DFT results

With r²SCAN on r²SCAN+rVV10 geometries, we obtain for intact adsorbed H2S on bare W(110) (coverage 0.88 per nm²) (remark: at best metastable, as a reacted form is lower) a work function Φ of the adsorbate/substrate system of 4.30 eV.